(1 1 0)-oriented Fe2CuAl3 surface [P4/mmm], 4.1 Å film by DFT-r2SCAN → surface energy 1.41 J/m²
(1 0 0)-oriented RbNaO surface [P4/nmm], 10.1 Å film by DFT-r2SCAN → surface energy 0.47 J/m²
Sc3NiAl3Si2, slab model of the (10-10) surface, about 11 Å thick (on the ordered crystal's own axes), with Mg for the outermost Sc by DFT-HSE06 → density of states within about 0.2 eV of the Fermi level 0.319 states/eV per atom
(0 0 1)-oriented TaRh surface [P2/m], 4.5 Å film by DFT-r2SCAN → mean distance to the nearest neighbour 2.622 Å, distance between the film's outermost nuclei 2.608 Å, shortest distance between two atoms 2.622 Å
wolframite-type ScNbO4 [P2/c], Au replacing Sc, 1 in 4 by PET-OMat-S+D3(BJ) (machine-learned potential) → substitution energy 10.71 eV
(1 1 0)-oriented Zr3AuC surface [Cmcm], 9.7 Å film by DFT-r2SCAN → mean distance to the nearest neighbour 2.345 Å, distance between the film's outermost nuclei 8.613 Å, shortest distance between two atoms 2.082 Å
VIrRh2 [P4/mmm] by optB86b-vdW → density of states within about 0.4 eV of the Fermi level 0.726 states/eV per atom
In3N2P [Imm2], (100) surface, 3.7 Å film by DFT-r2SCAN → electron affinity 3.82 eV